Simulation summary

compound & symmetry & functional & result \\
\hline
S$_4$SbTl$_3$ & P$\bar{1}$ & HSE06 & calculated least direct gap 2.21 eV; calculated band gap with spin-orbit coupling 1.91 eV; calculated least direct gap with spin-orbit coupling 2.13 eV \\
Cu2Mn3Cr(PO4)6 & P1 & HSE06 & calculated least direct gap 2.17 eV \\
Cl$_6$CoMg$_2$ & P$\bar{3}$1m & HSE06 & calculated least direct gap 4.54 eV \\
IO$_2$PuSr & P2$_1$/m & HSE06 & calculated least direct gap 2.92 eV \\